Calculated properties

H2* + O* -> OH* + H* step on the Mo(110) slab / rev-vdW-DF2 (remark: not checked against measurements) / ΔEr (each adsorbed species calculated separately) 0.11 eV
bare (111)-oriented copper surface, ordered monolayer of the alkyne C6H10 (R-C≡CH → RCC* + ½ H2, R = butyl), areal density 3.64 nm⁻², 1-molecule supercell / r²SCAN+rVV10 on rev-vdW-DF2 geometries (remark: this kind of calculation missed its lab check; such changes were mostly too negative) / work function difference (coated minus uncoated) -1.85 eV
gas-phase reaction Hf(NMe2)(OMe)3 → Hf(OMe)3 + NMe2 / a collision-limit estimate on ωB97M(2)//PBE0-D3(BJ) (remark: not checked against measurements) / log10 of the upper limit to the high-pressure-limit rate constant (s⁻¹) at 200 °C -21.1 / log10 of the upper limit to the high-pressure-limit rate constant (s⁻¹) at 300 °C -13.8 / log10 of the upper limit to the high-pressure-limit rate constant (s⁻¹) at 400 °C -8.7
the gas-phase dissociation Mo(SiMe3)F5⁻ (in loosely held pieces) → Mo(SiMe3)F4⁻ + F / ωB97M-V//ωB97X-D3(BJ) (remark: not checked against measurements; spin-contaminated; lacks the spin-orbit correction) / ΔE_diss(0 K) 4.55 eV